We ran r2SCAN+rVV10 on a single W adatom on Pt-substituted Cu(111) (Pt in 1/4 of the top layer) (remark: not checked against measurements; the adatom is metastable, as it's lower once it enters or rearranges the surface; the added element's arrangement is assumed) and found that its ΔE_hop, easy direction is 0.197 eV and its exchange-mechanism migration barrier of the adatom at the surface is 0.946 eV. We ran RPBE on a single Co adatom on Ru(0001) with Ir in a quarter of its top layer (remark: not checked against measurements; the added element's arrangement is assumed) and found that its ΔE_hop, easy direction is 0.230 eV. We ran HSE06//r2SCAN+rVV10 on a single Pt adatom on monolayer h-BN under 1.5% of biaxial tension (remark: the same calculation in r2SCAN+rVV10 missed its lab check on barriers) and found that its ΔE_hop, easy direction is 0.710 eV. When an isolated Zn atom on 2×1-reconstructed Si(100) with each dimer atom capped by one Cl is calculated with rev-vdW-DF2 (remark: the same calculation in r2SCAN+rVV10 missed its lab check on barriers; it may desorb before it hops), the ΔE_hop, easy direction is 0.419 eV.